monolayer MoS$_2$, one impact of a neutral 75 eV Ar atom, incident along the normal, aimed at a point 0.1 Å from the middle of the widest gap between the top atoms, on a line that passes 1.73 Å from S at the top and 1.87 Å from S at the top, slab at 0 K
functional: r²SCAN molecular dynamics
remark: not checked against measurements; one trajectory, not a mean
kinetic energy of the transmitted Ar: 49.99 eV
share of its energy that the transmitted Ar keeps: 66.7 %
exit angle of the transmitted Ar (from the normal): 1 degrees
scattering angle of the transmitted Ar (from its incident direction): 1 degrees